1. γ-Ni2SiO4, Bi_{Si}, 1 out of 4: DFT-LDA (remark: doubtful: it includes the strain energy of another functional's geometry) ΔE_sub 6.46 eV
2. Pt2Ge in P31m, neutral Pt vacancy (11-fold site), 27-atom cell: AM05 density of states N(E) averaged over approximately E_F ± 0.4 eV 0.224 states/eV per atom
3. (010)-oriented ordered AlP0.2As0.6Sb0.2 surface in Imm2, film 6.1 angstroms in thickness: HSE06 hybrid DFT calculated E_g 0.43 eV
4. (100)-oriented AuInAsCl surface in Pmn2_1, film 8.1 angstroms in thickness: DFT (PBE) ionization energy 5.52 eV